[DFT (r2SCAN)] KClF6 (space group R-3, rhombohedral): elastic tensor component C11 = 35.6 GPa, elastic tensor component C12 = 12.4 GPa, elastic tensor component C13 = 9.2 GPa, elastic tensor component C33 = 47.6 GPa, elastic tensor component C44 = 8.1 GPa, elastic tensor component C14 = 2.6 GPa
[DFT (r2SCAN)] cubic EuTiO3: nearest-neighbour Ti–O distance = 1.95 Å, nearest-neighbour Eu–O distance = 2.76 Å